[r²SCAN+rVV10 + harmonic transition-state theory on rescaled rev-vdW-DF2 geometries and vibrations] inward diffusion of O at the Al-terminated θ-CuAl2(001) surface, the most weakly bound atom of an adsorbed layer of 9.6 O atoms/nm² (7 per cell), with the others left on the surface, from its most stable site up to 2.15 Å deep to that 2.15 to 5 Å deep (remark: not checked against measurements; the layer reconstructs the surface, and other reconstructions may be lower; a host atom moved far off its site; a whole plane shifted sideways, so it may depend on the slab's size): log10 of the rate constant in s⁻¹ (200 °C) = -0.3, log10 of the rate constant in s⁻¹ (300 °C) = 2.0, log10 of the rate constant in s⁻¹ (400 °C) = 3.6
[B2GP-PLYP-D3(BJ)//ωB97X-D3(BJ)] loss of NH2 from GaCl2(NH2) to give GaCl2 in the gas phase (remark: not checked against measurements): bond dissociation energy at 0 K = 3.69 eV
[r2SCAN] alpha-quartz silicon dioxide, substitutional Pb on the Si site, net spin 0 μB at charge 0 and 1 μB at charge -1 (remark: such barriers missed their lab check, and real ones can be far lower): classical capture barrier from the configuration-coordinate curves (electron capture at charge 0) = 1.23 eV, Marcus capture barrier (electron capture at charge 0) = 0.46 eV, classical capture barrier from the configuration-coordinate curves (hole capture at charge -1) = 1.47 eV, Marcus capture barrier (hole capture at charge -1) = 1.05 eV
[harmonic transition-state theory on optB88-vdW//rev-vdW-DF2] cyclo[CH2CH2CH2CH2CH2]* -> cyclo[CH2CH2CH2CH2CH]* + H* on Si-terminated CoSi2(111) (remark: the same calculation in rev-vdW-DF2 missed its lab check on barriers): log10 of the forward rate constant in s⁻¹ (200 °C) = 0.5, log10 of the forward rate constant in s⁻¹ (300 °C) = 2.4, log10 of the forward rate constant in s⁻¹ (400 °C) = 3.8, log10 of the backward rate constant in s⁻¹ (300 °C, per site at unit coverages) = 2.4, log10 of the reaction probability per collision from the gas (300 °C) = -9.2
[rev-vdW-DF2//r²SCAN+rVV10] Ge(001)-(2×1)-H surface, reaction H* + H* → H2(g) (recombinative desorption; both atoms leave one Ge atom) with both atoms from the first of two neighbouring top atoms that aren't dimerised (GeH-H and GeH-H), 2.56 nm² cell (remark: r2SCAN+rVV10 missed its lab check on barriers): activation barrier = 1.50 eV, reverse barrier (from the adsorbed products) = 0.77 eV
[RPBE + transition-state theory with a kT/h prefactor] O vacancy near the interface of HfO2 on SiO2 on Si(001), 0.3 Å into the Si from interface 1, the upper (001) face of Si against SiO2, total charge 0, reaction: Si-Si + H2 → Si-H + H-Si (remark: one path at one site in one model; not checked against measurements): log10 of the zero-point-corrected forward rate per second (at 125 °C) = -16.9, log10 of the zero-point-corrected forward rate per second (at 400 °C) = -4.5, log10 of the zero-point-corrected reverse rate per second (at 125 °C) = -3.3, log10 of the zero-point-corrected reverse rate per second (at 400 °C) = 3.6
[B2GP-PLYP-D3(BJ)//ωB97X-D3(BJ)] the gas-phase dissociative ionization e⁻ + Ni(PF3)3 → Ni(PF3)2 + PF3⁺ + 2 e⁻ (remark: not checked against measurements): thermochemical threshold energy at 0 K = 13.05 eV
[harmonic transition-state theory on RPBE//rev-vdW-DF2] the reaction SiH2OH* → SiHOH* + H* on Mo(321): log10 of the forward rate constant in s⁻¹ (200 °C) = 13.0, log10 of the forward rate constant in s⁻¹ (300 °C) = 13.1, log10 of the forward rate constant in s⁻¹ (400 °C) = 13.1, log10 of the backward rate constant in s⁻¹ (300 °C, per site at unit coverages) = 8.7
[r²SCAN+rVV10] NH3 adsorbed on bare GaP(110), coverage 0.80 per nm², intact: deformation energy of the surface = 0.20 eV, deformation energy of the adsorbate = 0.01 eV, interaction energy of the deformed adsorbate and surface = -1.68 eV, nonlocal dispersion term of the adsorption energy = -0.13 eV, zero-point energy change on adsorption = 0.12 eV, highest harmonic wavenumber of the adsorbate = 3538 cm-1
[PBE0-D3(BJ)] gas-phase reaction Ru(hfac)2 → Ru(hfac) + hfac, hfac: hexafluoroacetylacetonato (remark: not checked against measurements; a ground state's spin is unsure): bond dissociation enthalpy at 298 K = 450.3 kJ/mol, reaction entropy at 298 K and 1 bar = 228 J/(mol K)
[HSE06 on r²SCAN geometries] a-InGaZnO4, O atom (neighbours Ga at 1.89 Å (which has 4 O), Zn at 1.96 Å (5 O), In at 2.14 Å (4 O), Zn at 2.16 Å (5 O); 2.71 Å from the defect) at interstitial H (charge -1; as H on metal; nearest metals Zn at 1.8 Å, In at 2.0 Å, Ga at 2.8 Å, Ga at 3.1 Å and In at 3.2 Å) (remark: such values missed their lab check; a learned potential made the glass; usually not the lowest form at this charge): quadrupole coupling C_Q of ¹⁷O = -3.98 MHz, field-gradient asymmetry η = 0.53
[r²SCAN + Landauer transport] N-terminated rock-salt TiN(111) / CsCl-type RuAl(110) junction, listed from the bottom up, matched at 10:6 surface cells, strained by up to 1.2%, each crystal's close-packed rows turned from the last one's by 19° (remark: this method missed its lab check on sharp joins of pure metals; an idealized interface; it has moments that may be an artifact): specific resistance = 1.50 fΩ m², mean electron reflection probability (incident from the lower TiN) = 66.2 %, mean electron reflection probability (incident from the upper RuAl) = 67.4 %, Landauer conductance per area = 0.4445 ×10¹⁵ S/m²
[HSE06] interstitial H near the interface of HfO2/SiO2 on Si0.75Ge0.25(001) strained to Si, 6.6 Å into the Si0.75Ge0.25 from interface 4, the lower (001) face of Si0.75Ge0.25 against SiO2, bonded to 2 Si at charge +1, bonded to 1 Si at charge -1, Fermi level at the VBM of Si0.75Ge0.25, against H2 molecules (remark: one site in one model; not checked against measurements): formation energy (charge +1) = 1.07 eV, formation energy (charge 0) = 1.71 eV, formation energy (charge -1) = 2.07 eV
[r2SCAN] fluorine substituting for oxygen in amorphous indium gallium zinc oxide (In:Ga:Zn = 1:1:4), at an O site originally bonded to Zn at 1.97 Å, Zn at 1.97 Å, In at 2.08 Å, In at 2.48 Å (remark: a learned potential made the glass; not checked against measurements; one site in one model): reaction energy of filling the O vacancy (negative if favourable) (from ½F2, charge 0 when empty and +1 when filled, Fermi level at the conduction band minimum) = -4.62 eV, reaction energy of filling the O vacancy (negative if favourable) (from ½F2, charge +2 when empty and +1 when filled, Fermi level at the conduction band minimum) = -4.38 eV
[r²SCAN+rVV10] bare (0001) surface of α-Al2O3, band of the C-H stretch of CH3 bonded to N (the highest in wavenumber of 3 such; one mode per cell) at the reacting site after the step SiMe3(NMe2) → SiMe3* + NMe2*, 1.4 nm² cell (remark: such values missed their lab check in r2SCAN+rVV10; the product may have lower forms): harmonic wavenumber = 3051 cm-1, anharmonic wavenumber (Morse estimate) = 2921 cm-1, harmonic wavenumber with D in place of H = 2254 cm-1
[ωB97M-V/SMD//B3LYP-D4] fifth transition state in the aqueous cleavage of the Si-O bond of SiF3-OSi(OH)3 (a cluster model of SiO2) by F⁻ with NH4⁺, 3 further explicit waters, etchant at 1 mol/L, its parts already together, associative path; at this point: Si-O breaks: Si-O Wiberg bond order (bond to the leaving group) = 0.10, intrinsic atomic orbital charge on the central Si = 2.02 e, intrinsic atomic orbital charge on the leaving O = -0.90 e
[r²SCAN ΔSCF on r²SCAN+rVV10 geometries] uncovered (111) face of rhodium, N atom (bonded to 3 H, and to Rh of the surface) of intact adsorbed NH3, coverage 1.01 per nm² (remark: not checked against measurements): core-level N 1s binding-energy shift (relative to N bonded to 3 H in gaseous NH3, after adding the adsorbate-free surface's work function) = -0.35 eV, initial-state part of the N 1s shift (relative to N bonded to 3 H in gaseous NH3, after adding the adsorbate-free surface's work function) = 3.23 eV, final-state (screening) part of the N 1s shift (relative to N bonded to 3 H in gaseous NH3, after adding the adsorbate-free surface's work function) = -3.58 eV
[binary-encounter-Bethe (BEB) theory on Hartree-Fock orbitals with an ωB97M-V threshold] gaseous Co(CO)(NO)(N2), name: carbonyl(dinitrogen)(nitrosyl)cobalt (remark: not checked against measurements; its ionization threshold is unsure; Hartree-Fock's electronic state may differ from DFT's; spin-contaminated): total electron-impact ionization cross section at 50 eV = 8.58 Å², total electron-impact ionization cross section at 70 eV = 9.85 Å², total electron-impact ionization cross section at 100 eV = 10.3 Å², total electron-impact ionization cross section at 200 eV = 9.29 Å², total electron-impact ionization cross section at 500 eV = 6.10 Å², total electron-impact ionization cross section at 1000 eV = 3.89 Å²
[B2GP-PLYP-D3(BJ)//ωB97X-D3(BJ)] gas-phase ion-pair dissociation e⁻ + BI2 → BI⁺ + I⁻ + e⁻ (remark: not checked against measurements): thermochemical threshold energy at 0 K = 8.38 eV
[ωB97M-V/C-PCM//B3LYP-D4] F⁻-assisted hydrolysis of the Si–N bond in the silicon nitride cluster model Si(OH)3-NHSiH3 in aqueous solution, 3 further explicit waters, etchant at 1 mol/L, direct path with no adduct (remark: this method missed its lab check; ωB97M-V's Si-N barriers are far below those from measured etch rates): Gibbs energy barrier at 25 °C (largest rise from the reactants or any minimum reached first) = 76.5 kJ/mol, log10 of the Eyring rate per bond in s⁻¹ (25 °C, 1 mol/L of etchant) = -0.6
[rev-vdW-DF2] P in place of one Si atom 0.4 Å below the Si-terminated NbSi2(10-12) surface: height of P above the clean surface's top atoms = -0.42 Å, displacement of P from the lattice site = 0.05 Å, distance from P to the nearest Si = 2.43 Å, distance from P to the nearest Nb = 2.59 Å, Bader charge of P = -0.93 e, largest displacement of a host atom = 0.07 Å
[ωB97M(2)//PBE0-D3(BJ)] gas-phase reaction Ga(OMe)3 → GaH(OMe)2 + HCHO (remark: not checked against measurements): reaction enthalpy at 298 K = 120.1 kJ/mol
[r²SCAN+rVV10] CF2 on hydroxylated β-Ga2O3(010) (5.8 terminal and 5.8 bridging OH per nm²), coverage 0.73 per nm², intact (remark: at best metastable, as a reacted form is lower in r2SCAN+rVV10; a bond of the surface opens): shortest bond from adsorbate C to surface Ga = 2.01 Å, shortest bond from adsorbate C to surface O = 1.31 Å, shortest hydrogen bond (O-H···F, from the surface's H to the acceptor) = 1.71 Å, largest change in C-F bond length on adsorption = 0.190 Å
[PBEsol] wurtzite AlN with Y on 33.3% of the cation sites, stress-free, one quasi-random Al32Y16N48 cell, single domain (remark: not checked against measurements): piezoelectric constant e33 = 2.23 C/m², piezoelectric constant e31 = -0.82 C/m², piezoelectric constant e15 = -0.42 C/m², piezoelectric constant e31,f of a clamped film = -2.11 C/m²
[ωB97X-D3(BJ)] transition state of the gas-phase reaction HfCpCl3 + C6H5OH → Hf(OC6H5)CpCl2 + HCl, singlet path; second reactant: a molecular model of a phenolic hydroxyl; surface modeled: an oxidised carbon mask, or a resist: Hf-Cl distance (breaking bond) = 2.95 Å, Hf-Cl Mayer bond order (breaking bond) = 0.35, H-O distance (breaking bond) = 1.47 Å, H-O Mayer bond order (breaking bond) = 0.16, Hf-O distance (forming bond) = 2.05 Å, Hf-O Mayer bond order (forming bond) = 0.74
[PBEsol] tetragonal (P42/nmc) ZrO2 with Mg on 3.12% of the cation sites and compensating vacancies on 1.56% of the O sites, clamped to the polar phase's (111) plane at -2% biaxial strain, in its own lowest orientation, one quasi-random Zr31MgO63 cell (remark: the same calculation in r2SCAN+rVV10 missed its lab check): mean static permittivity (at fixed strain) = 51.2, static permittivity normal to the film (at fixed strain, with its fourfold axis at about 55° to the film's normal) = 72.0, lowest principal static permittivity (at fixed strain) = 20.4, middle principal static permittivity (at fixed strain) = 40.9, highest principal static permittivity (at fixed strain) = 92.3
[r2SCAN] a-InGaO (In:Ga = 2:1), O atom (bonded to 3 In and 1 Ga; 3.20 Å from the defect) at an O vacancy holding one H (charge +1; as H on metal; the missing O was bonded to 1 In and 2 Ga; nearest metals Ga at 2.1 Å, Ga at 2.5 Å, In at 3.1 Å, Ga at 3.2 Å and Ga at 3.6 Å) (remark: such values missed their lab check; a learned potential made the glass): quadrupole coupling C_Q of ¹⁷O = -3.00 MHz, field-gradient asymmetry η = 0.51
[B2GP-PLYP-D3(BJ)//ωB97X-D3(BJ)] the gas-phase dissociative electron attachment e⁻ + BCl2(OEt) → BCl(OEt)⁻ (as loosely held pieces) + Cl (remark: not checked against measurements): thermochemical threshold energy at 0 K = 4.01 eV
[ωB97M-V/SMD//B3LYP-D4] first transition state in the aqueous cleavage of the Ti-N bond of Ti(OH)3-NH2 (a cluster model of the oxidised surface of a nitride of Ti) by HF with H3O⁺, 3 further explicit waters, etchant at 1 mol/L, its parts already together, a path on which the metal first binds the new group; at this point: Ti-F forms and 2 H transfers: Ti-N Wiberg bond order (bond to the leaving group) = 0.40, intrinsic atomic orbital charge on the central Ti = 1.41 e, intrinsic atomic orbital charge on the leaving N = -0.78 e, Ti-F Wiberg bond order (forming bond) = 0.12
[ωB97M-V/C-PCM//B3LYP-D4 with no outer waters and a literature proton hydration energy] aqueous half-reaction [CrF(H2O)5]²⁺ + e⁻ ⇌ [CrF(H2O)5]⁺ (remark: the same calculation in ωB97M-V/SMD missed its lab check): standard reduction potential vs SHE = 0.44 V
[HSE06 on r²SCAN geometries] a-InGaO (In:Ga = 1:2), O atom (bonded to 2 In and 2 Ga at 1.83 to 2.27 Å), defect-free, quenched sample 1 (remark: such values missed their lab check; a learned potential made the glass): quadrupole coupling C_Q of ¹⁷O = -1.66 MHz
[r²SCAN+rVV10] MFM capacitor at 0 V (ferroelectric: tetragonal P4mm PbTiO3 (001), both electrodes: Cu (001)), 17 cation planes thick, ending in PbO, fcc Cu strained to fit the film, abrupt single-domain model, at the interface that the polarization points away from (remark: not checked against measurements; the electrode is strained by up to 8.7%): areal density of contacts from the film's O to the electrode's Cu = 6.6 per nm², shortest length of contacts from the film's O to the electrode's Cu = 1.87 Å, mean length of contacts from the film's O to the electrode's Cu = 1.87 Å, areal density of contacts from the film's Pb to the electrode's Cu = 6.6 per nm², shortest length of contacts from the film's Pb to the electrode's Cu = 2.60 Å, mean length of contacts from the film's Pb to the electrode's Cu = 2.60 Å